crystal & symmetry & functional & cell parameter a [angstrom] & c-axis lattice parameter [angstrom] & experiment \\
\hline
AgZr2 & I4/mmm & DFT (LDA) & 3.164 & 11.950 & a = 3.253 Å (C11b) \\